Computed values

| Crystal | Case | Method | Result |
|---|---|---|---|
| gaseous Al(vinyl)Cl⁻ | singlet, anion of: chloro(vinyl)aluminium | ωB97X-D3(BJ) | center-to-ligand Al-C separation 2.038 Å; aluminum–chlorine distance 2.297 Å; bond angle ∠(C–Al–Cl) 96 ° |
| gas-phase reaction Al(CH3CH(CH3)O)(CH3)2 + Si(OH)(OSiH3)3 → Al(CH3CH(CH3)O)(CH3)(OH) + Si(CH3)(OSiH3)3 | second reactant: a molecular model of a lone silanol; surface modeled: silica | ωB97X-D3(BJ) | length of the first reactant's aluminum–carbon bond undergoing reaction 1.95 Å; Al-C Mayer BO (reacting bond, reactant 1) 1.08; atomic charge of Al in the first reactant from Hirshfeld population analysis 0.61 e; reacting Si-O bond distance in reactant 2 1.63 Å; Si-O Mayer BO (reacting bond, reactant 2) 1.34; Hirshfeld stockholder charge on the Si atom where the second reactant reacts 0.61 e |
| gaseous AlMe(OtBu)⁺ | singlet, cation of: (tert-butoxo)(methyl)aluminium | ωB97X-D3(BJ) | center-to-ligand Al-C separation 1.902 Å; aluminum–oxygen distance 1.596 Å; bond angle ∠(C–Al–O) 180 ° |
| homogeneous gas reaction in which AlH(CH3)2 and Al(C2H5)3 swap ligands to yield AlH(C2H5)(CH3) and Al(C2H5)2(CH3) | - | ωB97X-D3(BJ) | length of the first reactant's aluminum–carbon bond undergoing reaction 1.95 Å; Al-C Mayer BO (reacting bond, reactant 1) 1.06; atomic charge of Al in the first reactant from Hirshfeld population analysis 0.55 e; reacting Al-C bond distance in reactant 2 1.96 Å; Al-C Mayer BO (reacting bond, reactant 2) 1.03; Hirshfeld (stockholder) charge of aluminum in the second reactant 0.57 e |
| transition state of the gas-phase ligand exchange Mo(CH2CHCH2)Cp(CO)2 + Al(CH3)3 → Mo(CH2CHCH2)(CH3)(CO)2 + Al(CH3)2Cp | step 1 of 2 on the singlet surface | ωB97X-D3(BJ) | Al-C bond distance (bond that forms during the reaction) 2.36 Å; MBO(Al–C) for the bond formed during the reaction 0.41 |
| intermediate of the gas-phase ligand exchange MoHCp(CO)3 + AlH3 → MoH2(CO)3 + AlH2Cp | singlet, both breaking and forming bonds present | ωB97X-D3(BJ) | Al-C bond distance (bond that forms during the reaction) 2.04 Å; MBO(Al–C) for the bond formed during the reaction 1.02 |
| intermediate in the gas-phase ligand-exchange reaction AlH(CH3)2 + AlI3 → AlH(CH3)I + Al(CH3)I2 | singlet, both breaking and forming bonds present | ωB97X-D3(BJ) | Al-C bond length (bond that breaks during the reaction) 2.16 Å; Al-C Mayer bond order (bond broken by the reaction) 0.52; Al-I bond length (bond that breaks during the reaction) 2.59 Å; Al-I Mayer bond order (bond broken by the reaction) 0.75; Al-I bond distance (bond that forms during the reaction) 2.64 Å; MBO(Al–I) for the bond formed during the reaction 0.61 |
| intermediate of the gas-phase ligand exchange Pt(CH3)3Cp + AlH3 → PtH(CH3)2Cp + AlH2(CH3) | singlet, both breaking and forming bonds present | ωB97X-D3(BJ) | Al-C bond distance (bond that forms during the reaction) 2.10 Å; MBO(Al–C) for the bond formed during the reaction 0.65 |
| gaseous Al(CH2Ph)Cl2⁺ | doublet, cation of: (benzyl)dichloroaluminium | ωB97X-D3(BJ) | center-to-ligand Al-C separation 2.050 Å; center-to-ligand Al-Cl separation 2.046 Å; bond angle ∠(C–Al–Cl) 115 °; ∠Cl–Al–Cl 131 ° |
| gaseous AlMeCl2(PMe3) | - | PBE0-D3(BJ) | Al-C bond length (central atom to ligand) 1.946 Å; Al-Cl bond length (central atom to ligand) 2.149 Å; Al-P bond length (central atom to ligand) 2.432 Å; q_IAO of the central Al 0.85 e; Q_Bader of the central Al 2.36 e |
| gaseous Al(vinyl)3 | name: trivinylaluminium | ωB97X-D3(BJ) | center-to-ligand Al-C separation 1.941 Å; ∠C–Al–C 120 ° |
| homogeneous gas reaction in which Al(C2H5)3 and Si2H6 swap ligands to yield AlH(C2H5)2 and CH3CH2SiH2SiH3 | - | ωB97X-D3(BJ) | length of the first reactant's aluminum–carbon bond undergoing reaction 1.96 Å; Al-C Mayer BO (reacting bond, reactant 1) 1.03; atomic charge of Al in the first reactant from Hirshfeld population analysis 0.57 e; reacting Si-H bond distance in reactant 2 1.49 Å; Si-H Mayer BO (reacting bond, reactant 2) 0.95; Hirshfeld stockholder charge on the Si atom where the second reactant reacts 0.2 e |
| the transition state of the gas-phase reaction Al(CH3CH(CH3)O)(CH3)2 + cyclo[NHSiH2NHSiH2] → Al(NHSiH2NHSiH2CH3)(CH3CH(CH3)O)(CH3) | singlet path; second reactant: a molecular model of a silazane ring of two Si; surface modeled: silicon nitride | ωB97X-D3(BJ) | breaking aluminum–carbon bond distance 2.09 Å; Mayer bond order of the scissile aluminum–carbon bond 0.65; breaking silicon–nitrogen bond distance 1.94 Å; Mayer bond order of the scissile silicon–nitrogen bond 0.67; d(Al–N) of the forming bond 1.91 Å; MBO(Al···N) for the bond being formed 0.67 |
| reactant complex of the gas-phase protolysis Al(CH3CH(CH3)O)(CH3)2 + HCOOH → Al(CH3CH(CH3)O)(HCOO)(CH3) + CH4 | multiplicity = 1 | ωB97X-D3(BJ) | Al-C bond length (bond that breaks during the reaction) 2.00 Å; Al-C Mayer bond order (bond broken by the reaction) 0.95; H-O bond length (bond that breaks during the reaction) 0.99 Å; H-O Mayer bond order (bond broken by the reaction) 0.88; Al-O bond distance (bond that forms during the reaction) 2.00 Å; MBO(Al–O) for the bond formed during the reaction 0.45 |
| the product complex of the gas-phase reaction Al(CH3)3 + Si(OCH3)(OSiH3)3 → Al(CH3O)(CH3)2 + Si(CH3)(OSiH3)3 | singlet; second reactant: a molecular model of a methoxy group; surface modeled: silica | ωB97X-D3(BJ) | Al-C bond length (bond that breaks during the reaction) 4.71 Å; Al-C Mayer bond order (bond broken by the reaction) 0.00; Si-O bond length (bond that breaks during the reaction) 2.91 Å; Si-O Mayer bond order (bond broken by the reaction) 0.00; Al-O bond distance (bond that forms during the reaction) 1.77 Å; MBO(Al–O) for the bond formed during the reaction 0.80 |
| gaseous AlMe2(OtBu) | name: (tert-butoxo)dimethylaluminium | ωB97X-D3(BJ) | center-to-ligand Al-C separation 1.953 Å; aluminum–oxygen distance 1.697 Å; ∠C–Al–C 122 °; smallest C–Al–O bond angle 116 °; max. bond angle C-Al-O 122 ° |